With RPBE, we obtain for a single Ag adatom at a close-packed step of Au(100) (remark: the same calculation in r2SCAN+rVV10 missed its lab check on barriers) an upper-terrace surface diffusion activation energy, hop mechanism of 0.417 eV, a barrier to adatom hopping along the ascending step edge, on the lower terrace side of 0.265 eV, an interlayer hopping barrier Ea, upper step edge → lower terrace of 0.507 eV, an Ehrlich–Schwoebel barrier for hopping (step-descent saddle energy minus terrace saddle energy) of 0.082 eV, a step-edge exchange barrier for downward transport, referenced to the adatom at the upper edge of 0.447 eV and a step-edge (Ehrlich–Schwoebel) barrier for interlayer exchange, descent saddle minus terrace saddle of 0.022 eV.

With optB88-vdW on rev-vdW-DF2 geometries, we obtain for an ordered monolayer of the amine C6H7N (R-NH2 → RNH2*, R = phenyl) on pristine Ta(110) (4.35 molecules per nm², 2 per cell) (remark: not checked against measurements; not every molecule is bonded to the surface; a ring has leant over, and binds through its carbons) a monolayer formation energy per molecule from the uncoated substrate and the vapor (negative values favorable) of -1.64 eV.

With r²SCAN, we obtain for Be on Ga's site in zinc-blende GaP (F-43m) (charge -1, Td symmetry, local vibrational mode: the 2nd highest of 3, mostly of atoms other than the defect's Be, in a phonon gap) (remark: its lab check passed, but had no case like this) a wave number within the harmonic approximation of 314 cm⁻¹ and a vibrational wavenumber in the harmonic approximation using a cell with 64 sites and a single k point of 321 cm⁻¹.

Calculations on an oxygen divacancy in theta-aluminum(III) oxide (C2/m, no. 12) (charge -1, spin 1/2, on the O site with 3 Al at a mean 1.83 Å and the O site with 3 Al at a mean 1.79 Å, about C1 symmetry, nucleus: Al with 3 O at 1.81 to 1.91 Å, 2.93 Å from the atom with the most spin) with HSE06 (remark: the isotropic part lacks core polarization) yield an isotropic ²⁷Al HFCC of 25.3 MHz and a b(²⁷Al) = (A∥ − A_iso)/2 of 16.0 MHz.

Calculations on a loss peak (mostly the O-H stretch of weakly hydrogen-bonded OH bonded to Si; the higher in wavenumber of 2 such) in the infrared difference spectrum (after less before, reacting groups only, field normal to the surface, 20 cm-1 line width) of the step O-H* + Si(nPr)(OMe)3 → O-Si(nPr)(OMe)2* + MeOH on alpha-cristobalite SiO₂ (101) surface carrying 4.9 × 10¹⁴ single silanols/cm² (1.6 nm² cell) with r²SCAN+rVV10 (remark: not checked against measurements; the product may have lower forms) yield a magnitude of the negative IR difference peak per cell, as the intensity of one line of equal height of 11 km/mol.

Calculations on a C atom (bonded to H, O and 2 C) of intact adsorbed iPrOH on hydroxylated (0001) surface of hexagonal La₂O₃ with 10.0 OH groups per nm² (coverage 0.83 per nm²) with r²SCAN ΔSCF on r²SCAN+rVV10 geometries (remark: not checked against measurements; one of several forms of this termination; the surface is metastable, as it has a lower form) yield an initial-state part of the C 1s shift (relative to C bonded to H, O and 2 C in gaseous iPrOH) of -0.17 eV.

Calculations on the recoil ejection of CuH from the surface of copper (111) (clean starting surface, added hydrogen coverage 1.5 nm⁻²) (kick along the outward normal to the group CuH as a whole with ligands that it shared with its neighbours, which has 9 Cu-Cu and 2 H-Cu bonds to the surface and whose Cu lies 0.96 Å below the highest atom, 0.66 nm² cell at 0 K, one trajectory after a recoil of 4.856 eV) with r²SCAN molecular dynamics yield a net spin moment inside the atomic spheres of the CuH at 145.28 fs of 0.00 Bohr magnetons and a net spin moment inside the atomic spheres of the CuH at 192.39 fs of 0.00 Bohr magnetons.

Calculations on the reaction MoO2Cl2(g) + 10 SiH2Cl2(g) → MoSi2(s) + 5 SiHCl3(g) + SiCl2(g) + 2 SiO(g) + 5 H2(g) + 5 HCl(g) with rev-vdW-DF2 (remark: this method missed its lab check, putting depositions too far uphill) yield a ΔEel for the reaction of 4.92 eV, a free energy of reaction, ΔGr, at 200 °C and a partial pressure of 1 bar for each gas of 0.77 eV, a free energy of reaction, ΔGr, at 300 °C and a partial pressure of 1 bar for each gas of -0.01 eV and a free energy of reaction, ΔGr, at 400 °C and a partial pressure of 1 bar for each gas of -0.80 eV.

With rev-vdW-DF2, we obtain for the reaction CH4* → CH3* + H* on Ru/Si-terminated CsCl-type RuSi(110) precovered with 8.2 CH3 per nm² (0.97 nm² cell) (remark: not checked against measurements; the surface itself rearranges; the layer rearranges into a higher form than its reference, and a lower one may exist) a ΔEr (each adsorbed species calculated separately) of 1.55 eV.

With r²SCAN+rVV10, we obtain for cation-codoped polar orthorhombic Hf₀.₅Zr₀.₅O₂ containing Si (6.25% of cation sites) and Ce (6.25% of cation sites) (stress-free, one quasi-random Hf14Zr14Si2Ce2O64 cell) (remark: not checked against measurements) a calculated band gap Eg (counting any defect levels) of 2.49 eV.

Calculations on a single N atom inserted into amorphous Ta₇₅Si₂₅ (mean over cells, without zero-point energy) with RPBE on rescaled r²SCAN geometries (remark: not checked against measurements; for H in metallic glasses such barriers are mostly above the measured ones; a learned potential made the glass) yield an activation energy of permeability (per atom, from N₂ gas) of -0.04 eV.

Calculations on a struck S lattice atom in moly disulfide (2H polytype, bonded to 3 Mo, 150-atom cell at 0 K, at r2SCAN+rVV10's lattice, kicked along [-1 0.24 0.76 0.03], 38° from pointing at a bonded neighbour, on a line that passes 0.9 Å from the S atom 3.0 Å ahead) with r²SCAN molecular dynamics (remark: not checked against measurements; from the kinematics of one head-on collision with a free atom) yield a threshold Xe ion energy for any lasting displacement damage of 28.5 eV and an electron beam energy threshold for any lasting displacement damage of 217 keV.

Calculations on the reaction Ga(C2H5)2* + F* + C2H6(g) → Ga(C2H5)3* + HF(g) at a top Ga atom (originally bonded to 5 F) on amorphous form of GaF₃ (1.39 nm² cell) with rev-vdW-DF2//r²SCAN+rVV10 (remark: not checked against measurements; a state may be metastable; one site of one small amorphous model) yield a reaction energy of the ligand's uptake of 1.46 eV.

Calculations on gaseous VO(OEt)2 (name: diethoxooxovanadium) with ωB97M-V//ωB97X-D3(BJ) (remark: not checked against measurements) yield an AEA of 1.30 eV.

Calculations on O in an interstitial position in ditantalum carbide (P3̄m1, no. 164) (most stable site, O next to 4 Ta) with r²SCAN (remark: rough, from a coarse k-mesh) yield a defect relaxation volume of 7.5 Å³.

Calculations on P42/nmc tetragonal ZrO₂, Sc on 12.5% of cation sites, compensating O vacancies on 3.12% of O sites (clamped to the polar phase's (111) plane at -2% biaxial strain, in its own lowest orientation, one quasi-random Zr28Sc4O62 cell) with r²SCAN+rVV10 (remark: this method missed its lab check) yield an energy relative to the antipolar Pbca film of -30.5 meV per formula unit.